Compound & Symmetry & System & Functional & Remark & Result \\
\hline
TaRuGe & Pnma, #62 & - & HSE06 & - & average DOS within approximately ±0.4 eV of the Fermi level 0.440 states/eV per atom \\
Ca2Al4SnGe & Cmmm, #65 & - & PBEsol & - & average DOS within approximately ±0.4 eV of the Fermi level 0.428 states/eV per atom \\
HfZr3Ti3In & P-6m2, #187 & 1 + 1 superlattice & r2SCAN & - & average DOS within approximately ±0.4 eV of the Fermi level 1.018 states/eV per atom \\
MoWFe2Pt4 & P4/mmm, #123 & 2 + 2 superlattice & HSE06 & - & average DOS within approximately ±0.4 eV of the Fermi level 0.376 states/eV per atom; spin polarization P close to the Fermi level -9.54 %; largest on-site spin moment 3.467 Bohr magnetons \\
Ba2ScBiN6 & P4/mmm, #123 & 2 + 2 superlattice & r2SCAN & - & average DOS within approximately ±0.4 eV of the Fermi level 1.008 states/eV per atom \\
Zr2CoNiGe2 & Pmc21, #26 & 1 + 1 superlattice & r2SCAN+rVV10 & - & average DOS within approximately ±0.4 eV of the Fermi level 0.627 states/eV per atom \\
Mn4Fe2AlGa & Pmmm, #47 & 2 + 2 superlattice & HSE06 & - & average DOS within approximately ±0.4 eV of the Fermi level 0.403 states/eV per atom; spin polarization P close to the Fermi level -36.15 %; largest on-site spin moment 3.543 Bohr magnetons \\
Pt2B & P63/mmc, #194 & - & LDA & - & average DOS within approximately ±0.4 eV of the Fermi level 0.527 states/eV per atom \\
Cr3Mo3Ge2 & R-3, #148 & 2 + 2 superlattice & r2SCAN & - & average DOS within approximately ±0.4 eV of the Fermi level 0.644 states/eV per atom \\
HfTiIr & Imma, #74 & - & PBEsol & - & average DOS within approximately ±0.4 eV of the Fermi level 0.747 states/eV per atom \\
Nb2Pd3Pt3 & Pmmn, #59 & 2 + 2 superlattice & r2SCAN & - & average DOS within approximately ±0.4 eV of the Fermi level 0.486 states/eV per atom \\
CaCo2SiGe & I4mm, #107 & - & TM & - & average DOS within approximately ±0.4 eV of the Fermi level 0.490 states/eV per atom \\
Zr4RhFe & I422, #97 & - & MGGAC & - & average DOS within approximately ±0.4 eV of the Fermi level 0.942 states/eV per atom \\
211 MAX phase V2AlC & - & - & vdW-DF & - & average DOS within approximately ±0.4 eV of the Fermi level 0.563 states/eV per atom \\
LaPdGe2Si & I4mm & - & PBEsol & - & average DOS within approximately ±0.4 eV of the Fermi level 0.282 states/eV per atom \\
CdZn2SeTe2 & C222, #21 & - & vdW-DF3-opt1 & - & average DOS within approximately ±0.4 eV of the Fermi level 0.055 states/eV per atom \\
Mo3Rh & Pm-3n, #223 & - & PBEsol & - & average DOS within approximately ±0.4 eV of the Fermi level 1.157 states/eV per atom; Voigt–Reuss–Hill shear modulus 107.1 GPa; Hill Young's modulus E_H 285.5 GPa; elastic stiffness constant C11 516.5 GPa; elastic stiffness constant C12 169.9 GPa; elastic stiffness constant C44 76.75 GPa \\
In8BiSb & P-3m1, #164 & 1 + 1 superlattice & r2SCAN & doubtful: differences from other cells or methods may come from unequal k-meshes, smearings or other settings & average DOS within approximately ±0.4 eV of the Fermi level 0.463 states/eV per atom \\
AuZn3 & I4/mmm, #139 & - & BEEF-vdW & - & average DOS within approximately ±0.4 eV of the Fermi level 0.296 states/eV per atom \\
NbS2 & R-3m, #166 & - & mTASK & - & average DOS within approximately ±0.4 eV of the Fermi level 0.485 states/eV per atom \\
ordered YZn0.5Mg0.5 & P4/mmm, #123 & - & mBEEF & - & average DOS within approximately ±0.4 eV of the Fermi level 0.857 states/eV per atom \\
BaSrMg4Cu2In2 & P4mm & 1 + 1 superlattice & r2SCAN & - & average DOS within approximately ±0.4 eV of the Fermi level 0.619 states/eV per atom \\
Lu2NiIrAl4 & C2/m, #12 & 2 + 2 superlattice & SG4 & - & average DOS within approximately ±0.4 eV of the Fermi level 0.487 states/eV per atom \\
CoFe3PdNi & Pm, #6 & - & PBEsol & - & average DOS within approximately ±0.4 eV of the Fermi level 0.950 states/eV per atom; spin polarization P close to the Fermi level -38.14 %; largest on-site spin moment 2.728 Bohr magnetons \\
Co8N & Fm-3m, #225 & - & HSE06 & - & average DOS within approximately ±0.4 eV of the Fermi level 0.404 states/eV per atom; spin polarization P close to the Fermi level -49.36 %; largest on-site spin moment 1.994 Bohr magnetons \\
LaRhIn2 & Cmcm, #63 & - & r2SCAN & - & average DOS within approximately ±0.4 eV of the Fermi level 0.433 states/eV per atom \\
Co2GaGe & Fm-3m, #225 & - & optPBE-vdW & - & average DOS within approximately ±0.4 eV of the Fermi level 0.547 states/eV per atom; spin polarization P close to the Fermi level 10.57 %; largest on-site spin moment 0.638 Bohr magnetons \\
FeSi2 & P4/mmm, #123 & - & HSE06 & - & average DOS within approximately ±0.4 eV of the Fermi level 0.224 states/eV per atom \\
LiCu4In & F-43m, #216 & - & r2SCAN & - & average DOS within approximately ±0.4 eV of the Fermi level 0.413 states/eV per atom \\
ordered TiSe0.5S0.5 & P-6m2, #187 & 1 + 1 superlattice & WC & - & average DOS within approximately ±0.4 eV of the Fermi level 0.388 states/eV per atom \\
Ta2NbW3 & R-3m & - & r2SCAN+SOC & - & average DOS within approximately ±0.4 eV of the Fermi level 0.637 states/eV per atom \\
MoCr5Al2 & P-4m2, #115 & - & TM & - & average DOS within approximately ±0.4 eV of the Fermi level 0.656 states/eV per atom \\